First-principles data

TiSi2 (space group Fddd), Ir migration by the interstitial mechanism, axes a < b < c / PBEsol on r2SCAN geometries (remark: not checked against measurements) / migration energy for three-dimensional diffusion 1.09 eV / highest saddle-point energy along the Ir diffusion path relative to bulk Ir 3.09 eV
AlIr (space group Pm-3m, no. 221), vacancy-mediated migration of tantalum, Al-site substitutional–vacancy pair, vacancy also on the Al site / PBEsol on r2SCAN geometries (remark: not checked against measurements; activation energies built on it missed their lab check) / migration energy for three-dimensional diffusion 3.91 eV / peak energy of the highest impurity–vacancy exchange step, measured from the most strongly bound impurity–vacancy pair 3.91 eV
AlMo3 (space group Pm-3n, no. 223), vacancy-mediated migration of potassium, Mo-site substitutional–vacancy pair, vacancy also on the Mo site / DFT-r2SCAN (remark: not checked against measurements; activation energies built on it missed their lab check) / Em along [010] 4.83 eV / upper bound on the barrier to 3D long-range migration, Em 5.46 eV / peak energy of the highest impurity–vacancy exchange step, measured from the most strongly bound impurity–vacancy pair 4.83 eV
diffusion of the pair of substitutional Ti and a vacancy on Al sites along the coincidence interface of Al3Sc(111) with Ta-terminated WC-type TaN(0001), periodic interface cell with 1:4 surface cells, 0° between the lattices, TaN strain -1.6% × -1.6% / DFT-r2SCAN (remark: this method missed its lab check; an idealized interface; not relaxed in its magnetic state) / activation energy for migration along [10-1] 1.56 eV / activation energy for migration along [-12-1] 1.56 eV / minimum migration barrier over directions, relative to the bulk value 0.40 eV / migration barrier in the easiest direction minus the bulk's, plus the segregation energy 0.67 eV